DFT results

compound; space group; theory; formation energy from the elements [eV atom⁻¹]; expt.
cadmium bismuth arsenide (CdBiAs); P3m1, #156; r2SCAN+rVV10; 0.05; -
yttrium fluoride (YF2); I4/mmm, #139; r²SCAN; -3.63; -
sodium rhenium nitride (Na3ReN3); P2_1/c, #14; r²SCAN; -0.47; -
CaMoO3; Pnma; r2SCAN+U; -2.63; formation enthalpy -296 kcal/mol (298 K)